Simulation summary

At the HISS + transition-state theory with a kT/h prefactor level, a Ga dangling bond back-bonded to three N atoms near the HfO$_{2}$/GaN(0001) interface (0.7 Å into the GaN from interface 1, the Ga face, (0001), of GaN against HfO2, total charge 0, reaction: Ga-H + HF → Ga-F + H2) (remark: one path at one site in one model; not checked against measurements) shows a log₁₀ of the forward reaction rate (s⁻¹) including zero-point energy at 125 °C of 4.8, a log₁₀ of the forward reaction rate (s⁻¹) including zero-point energy at 400 °C of 8.3, a base-10 logarithm of the reverse rate constant (s⁻¹) including zero-point energy at 125 °C of -2.6 and a base-10 logarithm of the reverse rate constant (s⁻¹) including zero-point energy at 400 °C of 3.9. At the PBEsol on r2SCAN geometries level, an extra Au atom in amorphous W36Si14N50 (relaxed from the largest voids, mean over sites) (remark: not checked against measurements; a learned potential made the glass; the glass settled further at some sites) shows a formation energy in the Au-rich limit (bulk Au reference) of 1.12 eV. According to r2SCAN, the complex formed by S-site Se and H at an interstitial site in molybdenite (molybdenum disulfide) [#194] (2H polytype, at the measured lattice, charge -1) (remark: such values missed their lab check, which had only other elements) has a S 2p binding-energy shift from the defect-free crystal in the initial-state approximation (average of 2 atoms 2.5 Å from the defect center) of -0.11 eV, a S 2p binding-energy shift from the defect-free crystal in the initial-state approximation (average of 2 atoms 2.6 Å from the defect center) of -0.24 eV, a S 2p XPS binding energy shift from the pristine host (initial-state approximation, one atom 2.9 Å away from the defect center) of -0.03 eV, a Mo 3d binding-energy shift from the defect-free crystal in the initial-state approximation (average of 2 atoms 3.1 Å from the defect center) of -0.20 eV, a S 2p binding-energy shift from the defect-free crystal in the initial-state approximation (average of 2 atoms 3.6 Å from the defect center) of -0.11 eV and a Mo 3d XPS binding energy shift from the pristine host (initial-state approximation, one atom 4.0 Å away from the defect center) of -0.20 eV. According to r2SCAN+rVV10, one Zn atom on unsupported 1T-PtSe$_{2}$ monolayer with one missing Pt atom (where it lands from above, in a periodic sheet of 47 atoms) has a highest occupied level relative to vacuum on the atom side of -5.17 eV and a lowest unoccupied level relative to vacuum on the atom side of -4.48 eV. According to r2SCAN+rVV10//rev-vdW-DF2, AlCpCl2 adsorbed on Al-terminated Ni2Al3(10-11) (remark: the same calculation in rev-vdW-DF2 missed its lab check) has an E$_{ads}$ (negative if bound) of -2.45 eV and a formation energy ΔE$_{f}$ with respect to solid aluminum and gaseous CH$_{4}$, HCl and H$_{2}$ of 1.77 eV. According to PBEsol, diffusion of O-site C via O vacancies in alpha-quartz germanium dioxide (path: the lowest for long-range travel, charge 0) (remark: a rival form or path lies close; the supercell may bias an open shell's anisotropy; not checked against measurements) has a lowest principal value of the elastic dipole difference, saddle point minus orientation-averaged ground state (positive = expansive) of 0.4 eV, a ΔP$_{2}$ (ΔP$_{1}$ ≤ ΔP$_{2}$ ≤ ΔP$_{3}$), principal values of the saddle-point elastic dipole minus the orientation-averaged ground-state dipole, positive = expansive of 1.7 eV and a max. principal value of the migration dipole tensor, transition state minus orientational average of the ground state (> 0 for expansion) of 7.4 eV. According to r2SCAN, an In atom (bonded to 6 O; 2.94 Å from the defect) at interstitial H (charge -1; as a hydroxyl; nearest metals In at 2.5 Å, In at 2.6 Å, In at 2.8 Å, In at 2.9 Å and In at 3.3 Å) in In$_{2}$O$_{3}$ in the amorphous phase (remark: not checked against measurements; a learned potential made the glass; it may ionize in a larger cell; metals trap two of the electrons, and in HSE06 such forms are almost never as stable as charge +1; without the cell's charged background, about 0.2 eV higher per unit of positive charge; with the core hole its sign may differ) has an initial-state ΔBE(In 1s) vs. the In mean in the defect-free film of 0.36 eV and an initial-state In 1s core-level binding energy shift relative to the same atom in the defect-free structure of 0.31 eV. At the PBE0-D3(BJ) on r2SCAN+rVV10 geometries level, the reaction Si-C + H2S → Si-SH + H-C of one molecule with one Si-C bond in Si$_{32}$C$_{16}$O$_{48}$H$_{32}$ supercell representing OSG (SiCOH) with one CH$_{2}$ bridge per three oxygen bridges (at one 1.9 Å bond picked for a low product, with the attacked Si bonded to 1 O and 3 C, and the leaving C to 2 H and 2 Si at angles of 108°, 109° and 117° to the bond) (remark: the same calculation in r2SCAN+rVV10 missed its lab check on reaction energies; the glass is a bond-switching model) shows a ΔE$_{rxn}$ (vs. free molecule + empty glass, negative = favourable) of -0.74 eV. At the r2SCAN level, the V_Al–P complex in cobalt aluminide (CoAl) [#221] (P next to 8 Co and 6 Al) (remark: run without spin, though r2SCAN would give the crystal moments) shows a shortest phosphorus-cobalt distance of 2.35 Å, a shortest phosphorus-aluminum distance of 2.87 Å and an off-center displacement of P from the vacancy at the nearest ideal Al site of 0.00 Å. According to r2SCAN with HSE06 band edges, Mg-site Sc in magnesium aluminate spinel [#227] (remark: a further charge may be stable; this method missed its lab check) has a most positive stable charge state of 1 e and a lowest stable defect charge state of 0.00 e. At the r2SCAN level, a Ga atom (bonded to 4 O at 1.80 to 1.87 Å) in amorphous In-Ga-Zn-O (In:Ga:Zn = 1:3:6) (defect-free, quenched sample 6) (remark: such values missed their lab check; a learned potential made the glass) shows a C_Q(⁷¹Ga) of 18.9 MHz and a η$_{Q}$ of 0.56. According to rev-vdW-DF2//r2SCAN+rVV10, the reaction O(surface) + Br2(g) → 2 Br(surface) + 1/2 O2(g) on TiO$_{2}$ (anatase) (001) surface, clean before treatment, with O loss of 7.0 atoms/nm² compensated by 2 Br per lost O (1.28 nm² cell) (remark: not checked against measurements; a rebuilt layer, which a real surface needn't reach; the starting surface has a lower form) has an average ΔE of reaction over the coverage range from zero to the present coverage of 0.71 eV.